A neutral Pd vacancy in LaPd5 (space group P6/mmm) (site 2c at 1/3 2/3 0, Pd-rich) was studied in r²SCAN, where its defect formation energy without geometry optimisation equals 1.14 eV and its total moment difference (final − initial) equals 0.0 Bohr magnetons.

Within r²SCAN, the (0001) surface of TiS (space group P63/mmc) (ending in half a plane of S over Ti) is found to have a surface energy of 1.6 J/m2.